{"formula": "SrAg2GaS4", "case": "(100) film, about 10 Å thick (on the ordered crystal's own axes), with O for the outermost S", "xc": "r2SCAN meta-GGA", "E_vac − EF [eV]": 5.31}
{"formula": "tetragonal SrPdAuSn₂ intermetallic", "sg": "P4/nmm", "case": "(100)-oriented surface, 7.0 Å thin film", "xc": "r2SCAN meta-GGA", "avg. NN distance rNN [Å]": 2.840, "film thickness t from the outermost nuclear positions [Å]": 5.157, "closest atom–atom distance [Å]": 2.626}